Simulation summary

Crystal; Case; Theory; TS Ni···C distance (bond cleavage) [Å]; ν_imag of the transition state (magnitude, slab frozen) [cm-1]; net atomic Bader charges summed over the adsorbate in the transition state [e]; Zero-point energy correction to the forward activation energy [eV]
the reaction Ni(CO)4* → Ni(CO)3* + CO* on Ni-terminated δ-Ni2Si(100) (axes b < a < c) precovered with 22.9 Ni per nm²; 1.05 nm² cell; rev-vdW-DF2; 2.23; 54; -1.20; -0.01